First-principles data

At the r2SCAN+D3(BJ) level, CdZn3S2Se2 [R3m] (ε_biax = -1.2% in the (11-20) plane) shows a volume per atom of 21.9 A^3/atom.